First-principles data

W2Mo2Se3Te5 [P3m1], -1.6% biaxial strain in the (0001) plane; rev-vdW-DF2; average electron effective mass 0.73 m₀
4H-ZnS; DFT (LDA); average electron effective mass 0.17 m₀; vs measured: ZnS (phase not stated): electron mass 0.28 m_e (300 K)
Ge2PBr, sheet, +1.2% uniaxial strain along a shortest lattice vector; DFT-PBE; average electron effective mass 0.17 m₀
MgZrTiO5 [No. 38], strained +3% in shear between [100] and [010]; DFT (r2SCAN) (remark: doubtful); average electron effective mass 2.95 m₀
LuScSi2O7 [No. 5]; DFT-PBE; average electron effective mass 2.22 m₀
Cu2InGaO4 [No. 10]; revTPSS; average electron effective mass 0.48 m₀
In2GaAlO6 [No. 187], -2.25% (0001) biaxial strain, out-of-plane dimension fixed; DFT-PBEsol; average electron effective mass 0.26 m₀
MgSnO2 [No. 74], -2.4% strain applied along the [010] axis; PBE+D3(BJ); average electron effective mass 0.30 m₀